HSE06 on r²SCAN geometries gives an H atom (neighbours Ga at 1.71 Å (which has 3 O), Ga at 1.71 Å (3 O); nearest O at 2.81 and 2.81 Å) at an O vacancy holding two H (charge +2; as one H on metal and a hydroxyl; the missing O was bonded to 3 Ga; nearest metals Ga at 1.9 Å, Ga at 1.9 Å, Ga at 3.1 Å, Ga at 3.8 Å and Ga at 3.9 Å) in amorphous ternary oxide containing indium and gallium in a mole ratio of 1 to 5 (remark: such values missed their lab check, which had only other elements; a learned potential made the glass) a quadrupole coupling C_Q of ²H of 0.075 MHz and a field-gradient asymmetry η of 0.34.
DFT (r2SCAN) gives K diffusion by exchange with a vacancy in ruthenium monosilicide [Pm-3m] (substitutional on the Si site, paired with V_Si) a Bader charge of K (at the transition state) of 0.49 e, a magnetic moment of K (at the transition state) of 0 μB, a relaxation volume (at the transition state) of 11.5 Å³, a shortest K-Ru distance (at the transition state) of 2.65 Å and a shortest K-Si distance (at the transition state) of 2.93 Å.
DFT (r2SCAN) predicts that the (Se_As + Sn_Ga) complex in gallium(III) arsenide (charge 0, atom: Se with 3 Ga at 2.46 Å and 1 Sn at 3.17 Å, part of the defect) has a Bader charge of Se (ground state) of -0.77 e.
LAK on r²SCAN geometries gives an O atom (bonded to 2 Ga and 1 Zn; 3.40 Å from the defect) at interstitial H (charge -1; as H on metal; nearest metals Ga at 1.5 Å, Zn at 2.2 Å, Ga at 2.7 Å, Ga at 3.0 Å and Ga at 3.3 Å) in amorphous ternary oxide containing gallium and zinc in a mole ratio of 5 to 1 (remark: such values missed their lab check; a learned potential made the glass; usually not the lowest form at this charge; includes a lasting rearrangement of the glass) a quadrupole coupling C_Q of ¹⁷O of 4.69 MHz.
r²SCAN ΔSCF on r²SCAN+rVV10 geometries predicts that an O atom (in HO3Ru; bonded to Ru, and to Ge of the surface) of reacted RuO4 (split into GeHO3Ru (with GeH from the slab, on Ge) and O (on Ge)) on H-terminated Ge(100)-(2×1) (one H per dimer atom) (at a coverage of 0.78/nm²) (remark: not checked against measurements; other products may be lower) has an initial-state part of the O 1s shift (relative to O bonded to Ru in gaseous RuO4) of -2.88 eV.
r²SCAN-D4/SMD//B3LYP-D4 predicts that the Si–O bond-breaking reaction of water with Si(OSiH3)3-OH (a cluster mimicking SiO2) promoted by H2PO4⁻(aq) (3 additional explicit water molecules, 1 M etchant, associative mechanism) (remark: this method missed its lab check) has a Gibbs energy of the reactant complex relative to the separated reactants (25 °C) of 12.6 kJ/mol, a Gibbs energy of the first transition state relative to the separated reactants (Si-O forms, 25 °C) of 51.9 kJ/mol, a Gibbs energy of the first intermediate relative to the separated reactants (adduct, 25 °C) of 46.4 kJ/mol, a Gibbs energy of the second transition state relative to the separated reactants (H transfer, 25 °C) of 46.7 kJ/mol, a Gibbs energy of the second intermediate relative to the separated reactants (adduct, 25 °C) of 48.3 kJ/mol and a Gibbs energy of the third intermediate relative to the separated reactants (adduct, 25 °C) of 47.4 kJ/mol.
ωB97M-V/SMD//B3LYP-D4 gives Si-N scission by HF with HCl (aqueous, SiCN modeled as the cluster Si(CH3)(NH2)2-NHSiH3) (associative mechanism, 3 additional explicit waters, preformed etchant complex at 1 mol/L) (remark: this method missed its lab check) an electronic energy of the reactant complex relative to the separated reactants of -117.0 kJ/mol, an electronic energy of the first transition state relative to the separated reactants (Si-F forms) of -107.2 kJ/mol, an electronic energy of the first intermediate relative to the separated reactants (adduct) of -187.7 kJ/mol, an electronic energy of the second transition state relative to the separated reactants (2 H transfers) of -135.8 kJ/mol, an electronic energy of the second intermediate relative to the separated reactants (adduct) of -136.0 kJ/mol and an electronic energy of the third transition state relative to the separated reactants (H transfer) of -133.6 kJ/mol.
DD-RSH-CAM gives Pd on Zr's site in HfZrO4 [P-1] (an ordered alloy) (remark: less sure for a partly filled d or f shell) a transition level above valence band (0/-1) of 2.63 eV, a transition level below conduction band (0/-1) of 3.90 eV, a transition level above valence band (-1/-2) of 3.01 eV, a transition level below conduction band (-1/-2) of 3.52 eV, a transition level above valence band (-2/-3) of 4.82 eV and a transition level below conduction band (-2/-3) of 1.71 eV.
HSE06 on r²SCAN geometries gives the 4H polytype of SiC (P6₃mc) with thallium substituted for 2.78% of its carbon atoms (1.3×10²¹ dopants per cm³) (r2SCAN cell dimensions of the dopant-free crystal, periodic neutral dopants, h site 4-fold coordinated by Si, local point group 3m, spin-orbit effects excluded) (remark: not checked against measurements; another form is close in energy, and other methods may prefer it) a band velocity relative to the undoped band's (corrected for the array's band folding, valence band, at the level that one hole per dopant would reach) of 0.91, a spectral weight kept by the unfolded band (valence band, at the level that one hole per dopant would reach) of 77 %, a share of the band on Tl (valence band, at the level that one hole per dopant would reach) of 0.4 % and a share of the band on the replaced atom before doping (valence band, at the level that one hole per dopant would reach) of 2.1 %.
PBEsol on r²SCAN geometries predicts that substitutional Zn on the Ta site in amorphous TaB2 (site average) (remark: not checked against measurements; a learned potential made the glass; only 2 sites gave a value; sites were chosen for an easy hop of the host's atom) has a binding energy to a neighbouring Ta vacancy (positive if they attract) of 0.18 eV.
r²SCAN ΔSCF on r²SCAN+rVV10 geometries predicts that an I atom (bonded to Ta; one of 5 alike) of intact adsorbed TaI5 on (101) surface of α-cristobalite SiO2 with a single-silanol density of 4.9 nm⁻² (at a coverage of 0.61/nm²) (remark: not checked against measurements) has a core-level I 3d5/2 binding-energy shift (relative to I bonded to Ta in gaseous TaI5, a mean over 5 such atoms) of -0.71 eV, an initial-state part of the I 3d5/2 shift (relative to I bonded to Ta in gaseous TaI5, a mean over 5 such atoms) of -0.06 eV and a final-state (screening) part of the I 3d5/2 shift (relative to I bonded to Ta in gaseous TaI5, a mean over 5 such atoms) of -0.65 eV.
ωB97M-V//ωB97X-D3(BJ) gives the gas-phase conversion of Sc(N(CH3)2)3 to Sc(N(CH3)2)2(SiH3) by SiH4 with elimination of HN(CH3)2 a Eckart tunneling factor at the highest transition state (100 °C) of 1, a Eckart tunneling factor at the highest transition state (200 °C) of 1, a Eckart tunneling factor at the highest transition state (300 °C) of 1 and a Eckart tunneling factor at the highest transition state (400 °C) of 1.